Calculated properties

crystal & symmetry & theory & mean electron effective mass [electron masses] \\
\hline
SnSiO4 & P2 & AM05 & 0.49 \\